Computed values

monoclinic Bi4MnTe7 [#12]; r2SCAN+rVV10; conduction-band effective mass along b: 0.12 m0; electron mass 8° off the a-axis: 0.23 m0; electron effective mass me* at 8° from the (001) normal: 0.68 m0
Fe2V3Sb(PO4)6 [P1]; r2SCAN+U; electron effective mass at 4° from the b axis: 11 m0
monoclinic TlFeVSe3 [#11]; r2SCAN meta-GGA; conduction-band effective mass along b: 3.0 m0; electron mass 8° off the c-axis: 12 m0; electron effective mass at 8° from the normal to the bc plane: 32 m0
TlPb2NpBr8 [P2/m]; r2SCAN+rVV10; conduction-band effective mass along b: 12 m0; electron effective mass at 2° from the normal to the bc plane: 28 m0; electron mass 2° off the c-axis: 34 m0